{"compound": "amorphous oxide with a metal composition of In:Ga:Zn = 4:2:3", "system": "O atom (neighbours Ga at 1.84 Å (which has 4 O), Zn at 1.99 Å (4 O), In at 2.22 Å (6 O), In at 2.61 Å (5 O)), defect-free, quenched sample 2, 1 eV broadening, energy scale calibrated to ZnO's measured peak", "method": "r2SCAN with a full core hole", "remark": "not checked against measurements; a learned potential made the glass", "O K-edge absorption cross section at the 1st of 2 peaks [Mb]": 1.19, "O K-edge XAS peak cross-section (peak 2 of 2) [Mb]": 1.13}
{"compound": "amorphous oxide with a metal composition of In:Ga:Zn = 3:1:2", "system": "O atom (neighbours Ga at 1.86 Å (which has 5 O), Zn at 1.98 Å (4 O), Zn at 2.16 Å (5 O), In at 2.21 Å (5 O)), defect-free, quenched sample 2, 1 eV broadening, energy scale calibrated to ZnO's measured peak", "method": "LAK with a full core hole on r2SCAN geometries", "remark": "not checked against measurements; a learned potential made the glass", "O K-edge absorption cross section at the 1st of 3 peaks [Mb]": 1.18, "O K-edge XAS peak cross-section (peak 2 of 3) [Mb]": 0.69, "O K-edge absorption cross section at the 3rd of 3 peaks [Mb]": 0.75}
{"compound": "amorphous InGaZnO4 of low density (4.75 g/cm³)", "system": "O atom (of a hydroxyl; neighbours Ga at 1.93 Å (which has 4 O), Zn at 2.18 Å (4 O); H at 0.975 Å; 0.98 Å from the defect) at interstitial H (charge +1; as a hydroxyl; nearest metals Ga at 2.4 Å, Zn at 2.5 Å, Zn at 2.7 Å, Zn at 2.7 Å and Zn at 3.2 Å), 1 eV broadening, energy scale calibrated to ZnO's measured peak", "method": "LAK with a full core hole on r2SCAN geometries", "remark": "not checked against measurements; a learned potential made the glass", "O K-edge absorption cross section at the 1st of 2 peaks [Mb]": 1.34, "O K-edge XAS peak cross-section (peak 2 of 2) [Mb]": 1.11}
{"compound": "amorphous InGaO_x (In/Ga = 1/1)", "system": "O atom (of a hydroxyl; neighbours Ga at 1.92 Å (which has 5 O), In at 2.21 Å (6 O), In at 2.52 Å (6 O); H at 0.969 Å; 0.97 Å from the defect) at interstitial H (charge +1; as a hydroxyl; nearest metals Ga at 2.4 Å, In at 2.6 Å, Ga at 2.9 Å, In at 3.0 Å and In at 3.2 Å), 1 eV broadening, energy scale calibrated to ZnO's measured peak", "method": "r2SCAN with a full core hole", "remark": "not checked against measurements; a learned potential made the glass", "O K-edge absorption cross section at the 1st of 2 peaks [Mb]": 1.49, "O K-edge XAS peak cross-section (peak 2 of 2) [Mb]": 0.96}
{"compound": "amorphous oxide with a metal composition of In:Ga:Zn = 2:1:2", "system": "O atom (neighbours Zn at 1.98 Å (which has 4 O), In at 2.05 Å (4 O), Zn at 2.10 Å (4 O), In at 2.12 Å (6 O)), defect-free, quenched sample 2, 1 eV broadening, energy scale calibrated to ZnO's measured peak", "method": "LAK with a full core hole on r2SCAN geometries", "remark": "not checked against measurements; a learned potential made the glass", "O K-edge absorption cross section at the 1st of 2 peaks [Mb]": 1.06, "O K-edge XAS peak cross-section (peak 2 of 2) [Mb]": 0.75}
{"compound": "amorphous oxide with a metal composition of In:Ga:Zn = 5:1:3", "system": "O atom (neighbours Zn at 1.97 Å (which has 4 O), In at 2.11 Å (5 O), In at 2.16 Å (6 O), In at 2.52 Å (6 O)), defect-free, quenched sample 1, 1 eV broadening, energy scale calibrated to ZnO's measured peak", "method": "LAK with a full core hole on r2SCAN geometries", "remark": "not checked against measurements; a learned potential made the glass", "O K-edge absorption cross section at the 1st of 3 peaks [Mb]": 0.89, "O K-edge XAS peak cross-section (peak 2 of 3) [Mb]": 0.90, "O K-edge absorption cross section at the 3rd of 3 peaks [Mb]": 0.43}
{"compound": "amorphous In-Zn oxide (In:Zn = 1:3)", "system": "O atom (neighbours Zn at 1.89 Å (which has 4 O), Zn at 1.98 Å (5 O), In at 2.13 Å (6 O), In at 2.22 Å (4 O); 3.19 Å from the defect) at an O vacancy (charge 0; the missing O was bonded to 2 In and 2 Zn; nearest metals Zn at 1.5 Å, In at 1.9 Å, In at 2.4 Å, Zn at 2.6 Å and Zn at 3.0 Å), 1 eV broadening, energy scale calibrated to ZnO's measured peak", "method": "LAK with a full core hole on r2SCAN geometries", "remark": "not checked against measurements; a learned potential made the glass; it may ionize in a larger cell; includes a lasting rearrangement of the glass", "O K-edge absorption cross section at the 1st of 2 peaks [Mb]": 0.94, "O K-edge XAS peak cross-section (peak 2 of 2) [Mb]": 0.38}
{"compound": "amorphous InGaO_x (In/Ga = 3/1)", "system": "O atom (of a hydroxyl; neighbours In at 2.20 Å (which has 6 O), In at 2.27 Å (6 O), In at 2.37 Å (5 O); H at 0.977 Å; 0.98 Å from the defect) at interstitial H (charge +1; as a hydroxyl; nearest metals In at 2.5 Å, In at 2.7 Å, In at 2.7 Å, In at 2.9 Å and In at 3.2 Å), 1 eV broadening, energy scale calibrated to ZnO's measured peak", "method": "r2SCAN with a full core hole", "remark": "not checked against measurements; a learned potential made the glass", "O K-edge absorption cross section at the 1st of 3 peaks [Mb]": 1.55, "O K-edge XAS peak cross-section (peak 2 of 3) [Mb]": 0.78, "O K-edge absorption cross section at the 3rd of 3 peaks [Mb]": 0.42}